When Cs2CdCrS4 in Fddd, No. 70 is calculated with r²SCAN+rVV10, the energy of formation is -1.07 eV/atom.
We ran r2SCAN on Ba2Mg6ZnGa in R-3m, No. 166 and found that its energy of formation is -0.12 eV/atom.
When Rb2MnNp3S8 in R3m, No. 160 is calculated with r²SCAN+rVV10, the energy of formation is -1.63 eV/atom.
When Rb3NaAu2Sb2 in Pm is calculated with r²SCAN+rVV10, the energy of formation is -0.53 eV/atom.
We ran r²SCAN+rVV10 on Tl4Bi3SbSe8 in R-3m, No. 166 and found that its energy of formation is -0.47 eV/atom.
We ran r²SCAN+rVV10 on EuPb2Bi in P4/mmm and found that its energy of formation is -0.53 eV/atom.
We ran r2SCAN on Y6Co2Zn in Immm and found that its energy of formation is -0.12 eV/atom.
We ran r²SCAN+rVV10 on Sr2ZnSb2 in Cmc21, No. 36 and found that its energy of formation is -0.99 eV/atom.